formula; space group; theory; remark; formation energy per atom [eV atom⁻¹]
CaScTaCu2; I-4m2; hybrid DFT (HSE06); doubtful: it relaxed to a cell whose proportions differ from the given one's by over 8%; 0.33
BaCaCuAg; Amm2; DFT (r2SCAN); -; -0.12
Cd2BeSSe2; P3m1; DFT (PBEsol); -; -0.61
Nb7MoC4; P3m1; hybrid DFT (HSE06); -; -0.60
ordered ScTe0.5Se0.5; P-6m2; PET-OMat-S (machine-learned potential); -; -1.37
BaTiAs2O8; P-3; hybrid DFT (HSE06); -; -2.18
HfTa2W3; Amm2; PET-MAD-S 1.6 (machine-learned potential); -; 0.00
Rb2Li2TeSe; Imma; PBEsol+D3(BJ); -; -1.26
CaCd2ZnTe4; R3m; DFT-LDA; -; -0.60
ordered Hf0.5Zr0.5Ni2Al; P-6m2; r2SCAN+rVV10; -; -0.64
Ti2NbSi2; P4/mbm; hybrid DFT (HSE06); -; -0.85
ordered Mg0.75Zn0.25O; P3m1; WC; -; -2.41